Calculated properties

compound  space group  case  theory  remark  log10 permeability in atoms/(m·s) at 100 °C  log10 permeability in atoms/(m·s) at 400 °C  log10 permeability in atoms/(m·s) at 800 °C
Ru2Al3  I4/mmm  chlorine diffusing interstitially, (001) in-plane, fastest direction overall, Cl2 gas at 1 bar, extrapolated from infinite dilution assuming no compound forms  RPBE + harmonic transition-state theory on rescaled r2SCAN geometries and vibrations  not checked against measurements; reaching this path from the most stable site may cost more  -62.8  -27.1  -10.6